Simulation summary

* Eu$_2$Ge$_3$SiZn$_4$ (Amm2): PBEsol+D3(BJ)+U (remark: doubtful: it includes the strain energy of another functional's geometry) energy of mixing from EuZn2Si2 and EuZn2Ge2 in the I4/mmm structure 1.355 meV/atom
* EuZn2SiGe (Cmcm): r2SCAN (remark: doubtful: it includes the strain energy of another functional's geometry) energy of mixing from EuZn2Si2 and EuZn2Ge2 in the I4/mmm structure 1.191 meV/atom